## Sr5In3 in No. 69, Cd at the In position (Cd_In) (site 1 of 3), 1 in every 12 substituted
N12 results
DOS within ~0.4 eV of EF: 1.054 states/eV per atom

## Co3Al3Si in No. 166, neutral interstitial Si (Si_i), supercell of 28 atoms
r²SCAN+rVV10 results
DOS within ~0.4 eV of EF: 0.373 states/eV per atom
spin polarization near the Fermi level: 6.86 %
largest local spin magnetic moment μ_spin: 0.681 μB

## Y3PtIn3Sn2 in No. 189
DFT (PBEsol) results
single-crystal elastic constant C33: 133.8 GPa
single-crystal elastic constant C44: 49.57 GPa
Hill-averaged Poisson ratio: 0.312
polycrystalline longitudinal sound velocity: 3.774 km s⁻¹
polycrystalline transverse sound velocity: 1.973 km s⁻¹
Debye temperature ΘD from the average sound velocity: 229.0 K

## Mg5Ag6Pb in No. 12
hybrid DFT (HSE06) results
volume per atom: 19 Å3/atom

## Ti6Rh7Al16 in No. 225, Cd at the Al position (Cd_Al) (9-fold site), 1 in every 16 substituted
MS1 results
DOS within ~0.4 eV of EF: 0.583 states/eV per atom

## Hf2Nb3C2N3 in No. 12
DFT (PBEsol) results
lowest zone-centre optic mode frequency (negative when imaginary): 77.78 cm^-1

## Mn2Pt5Zn in Pbam, (100) surface, 10.9 Å film
DFT (PBEsol) results
surface energy: 2.4 J/m^2

## CsRbTlSb in No. 44, (010) face, slab thickness = 12.4 Å
hybrid DFT (HSE06) results
calculated direct gap Eg,dir: 0.567 eV

## Ti5WRu6 in No. 71
DFT (PBEsol) results
DOS within ~0.4 eV of EF: 0.764 states/eV per atom
Hill-averaged shear modulus GH: 109.1 GPa
E_Hill: 285.4 GPa
Hill-averaged Poisson ratio: 0.308
polycrystalline longitudinal sound velocity: 6.265 km s⁻¹
polycrystalline transverse sound velocity: 3.299 km s⁻¹

## La2Rh3Co2B4 in No. 69, neutral antisite B on the Co sublattice (B_Co), 33-atom cell, chemical potentials of the pure elements
DFT (PBEsol) results
ΔEf: 1.7 eV

## Pd3Ni in No. 139, (100) face, slab thickness = 3.8 Å
PBEsol+SOC results
DOS within ~0.2 eV of EF: 1.744 states/eV per atom
largest local spin magnetic moment μ_spin: 0.974 μB
magnitude of the largest atomic orbital magnetic moment: 0.076 μB

## TaWSe3Te in No. 44, neutral antisite Se on the Te sublattice (Se_Te), supercell of 24 atoms
r²SCAN+rVV10 results
DOS within ~0.4 eV of EF: 0.399 states/eV per atom

## UV2O6 in P-31m, neutral O vacancy, 27-atom cell
PBEsol+U results
total magnetization of the cell: 14 μB
largest local spin magnetic moment μ_spin: 1.541 μB

## Hf2NbPd9 in No. 123, Mo at the Hf position (Mo_Hf), 1 in every 4 substituted
hybrid DFT (HSE06) results
DOS within ~0.4 eV of EF: 0.240 states/eV per atom
spin polarization near the Fermi level: 60.00 %
total magnetization of the cell: 4.83 μB
largest local spin magnetic moment μ_spin: 2.877 μB

## VW2Si6 in No. 21, neutral missing vanadium atom (Va_V), supercell of 36 atoms
r²SCAN+SOC results
DOS within ~0.4 eV of EF: 0.283 states/eV per atom

## Hf2ZrNbS8 in No. 156, As at the S position (As_S) (site 1 of 8), 1 in every 24 substituted
PBEsol+DMFT results
largest paramagnetic-state d-shell local moment at long times: 0.283 μB
maximum short-time (τ = 0) d-shell moment: 1.693 μB

## Sr2NH (strontium nitride hydride) in No. 227
vdW-DF3-opt2 results
volume per atom: 19 Å3/atom

## SrMnIrP2 in No. 119, (100) face, slab thickness = 5.9 Å
PBEsol+DMFT results
largest paramagnetic-state d-shell local moment at long times: 2.612 μB
maximum short-time (τ = 0) d-shell moment: 2.940 μB

## Sc4Pd2AuIn in No. 166, (11-20) face, slab thickness = 11.8 Å
hybrid DFT (HSE06) results
workfunction: 3.7 eV

## FeAg3F7 in No. 65, Br at the F position (Br_F) (2-fold site), 7.14% Br substitution
DFT (r2SCAN) results
remark: not the ground state
DOS within ~0.4 eV of EF: 0.265 states/eV per atom
spin polarization near the Fermi level: 50.80 %
total magnetization of the cell: 8.001 μB
largest local spin magnetic moment μ_spin: 4.037 μB

## MgAlB4 in No. 191, Sn at the Mg position (Sn_Mg), 1 in every 4 substituted
DFT (r2SCAN) results
remark: doubtful
ΔE_sub: 3.4 eV

## YZn2Ge2 in No. 63, (001) face, slab thickness = 6.0 Å
hybrid DFT (HSE06) results
calculated band gap: 0.0 eV

## PtGeTe in No. 29
PET-MAD-S 1.6 (machine-learned potential) results
bulk modulus B0: 112 GPa

## Sr3ScFe2O9 in No. 164, La at the Sr position (La_Sr) (site 2 of 2), 1 in every 9 substituted
DFT (r2SCAN) results
lattice parameter a: 5.504 angstrom
length of lattice vector c: 6.743 angstrom
mean distance between the dopant and its 12 nearest neighbours: 2.711 angstrom
change in average atomic volume: 0.650 %

## ordered InP0.75Sb0.25 in No. 1, Al at the In position (Al_In) (site 1 of 8), 1 in every 16 substituted
HISS results
calculated widest band gap in the vicinity of the Fermi level: 0.684 eV
calculated HOMO-LUMO gap: 0.684 eV

## HfPtGe in No. 62, (001) face, slab thickness = 15.3 Å
r²SCAN+rVV10 results
workfunction: 4.3 eV

## Sr5Al6 in P-6m2
r²SCAN+SOC results
DOS within ~0.4 eV of EF: 0.546 states/eV per atom

## ScZnGa5 in No. 123, neutral missing Zn atom (v_Zn), supercell of 28 atoms
hybrid DFT (HSE06) results
DOS within ~0.4 eV of EF: 0.298 states/eV per atom

## Ba2CuAuO4 in No. 123
DFT (r2SCAN) results
volume per atom: 17 Å3/atom

## SrAg4 in No. 139, (100) face, slab thickness = 4.3 Å
HISS+SOC results
remark: doubtful
E_vac − E_CBM: 3.7 eV

## EuFeO3 in No. 62, (100) face, slab thickness = 8.0 Å
DFT (PBEsol) results
remark: not the ground state
workfunction: 4.8 eV

## Sr4TaTi3O12 in No. 229, neutral interstitial O (O_i), supercell of 40 atoms
r²SCAN+SOC results
DOS within ~0.4 eV of EF: 0.018 states/eV per atom